Calculated properties

TaW6 (I4/mmm), (101) surface, 9.4 Å film / r2SCAN-L (remark: doubtful: it includes the strain energy of another functional's geometry) / surface energy 4.0 J/m²
Sc2TiRu3Si3 (Amm2), (010) surface, 11.6 Å film / vdW-DF3-opt2 (remark: doubtful: it includes the strain energy of another functional's geometry) / surface energy 2.4 J/m²